Simulation summary

formula & space group & functional & remark & net moment [μB per atom] \\
\hline
V2MnK2O7 & P-42_1m & r2SCAN+U & - & 0.00 \\
Au2CaO4 & I4_1/a & r2SCAN+U & - & 0.00 \\
Ti3GeC & Cmcm & DFT (r2SCAN) & - & 0.00 \\
SnFeCu6S8 & F-43m & DFT (r2SCAN) & - & 0.13 \\
AlAg8 & P-31m & DFT (r2SCAN) & - & 0.00 \\
W5V4Mg & P4/mmm & DFT (r2SCAN) & the magnetic order is undecided & 0.11 \\
ordered Ga0.875Al0.125Sb & F-43m & DFT (r2SCAN) & - & 0.00 \\
GaAuSr & Pnma & DFT (r2SCAN) & - & 0.00 \\
γ-FeLiO2 & - & r2SCAN+U & - & 0.00 \\
IrMgO4 & Cmmm & DFT (r2SCAN) & - & 0.17 \\
BiGaS3 & P21/m & r2SCAN+rVV10 & - & 0.00 \\
Co2FeSc & R-3m & DFT (r2SCAN) & - & 1.22 \\
Zn2Al2S5 & P21 & r2SCAN+rVV10 & - & 0.00 \\
Pb3(AsO4)2 & C2/c & hybrid DFT (HSE06) & - & 0.00 \\
dolomite-type MgSnB2O6 & - & hybrid DFT (HSE06) & - & 0.00 \\
LiCu2PS4 & I-42m & hybrid DFT (HSE06) & - & 0.00 \\
RuCoSrO5 & P2_1/c & r2SCAN+U & - & 0.00 \\
GaCdTb & P-62m & DFT (r2SCAN) & 4f moments left out & 0.00 \\
cubic Na3PSe4 & I-43m & r2SCAN+rVV10 & - & 0.00 \\
B20 CoSi & - & DFT (r2SCAN) & - & 0.00 \\
SnKO2 & P2_1/c & r2SCAN+rVV10 & - & 0.00 \\
Er2Te4O11 & C2/c & hybrid DFT (HSE06) & 4f moments left out & 0.00 \\
ordered PbHf0.25Ti0.75O3 & I4mm & hybrid DFT (HSE06) & - & 0.00 \\
ZnLiRbS2 & I-4m2 & r2SCAN+rVV10 & - & 0.00 \\